With r2SCAN+rVV10, we obtain for the reaction NH3(g) → NH2* + H* (dissociative adsorption; NH2 goes to the Ga atom and H to the P atom) at two bonded surface atoms (bare Ga and bare P) on clean GaP(110) (1.25 nm² cell) a N–Ga interatomic distance for the new bond in the product structure of 1.86 Å and a H–P interatomic distance for the new bond in the product structure of 1.42 Å.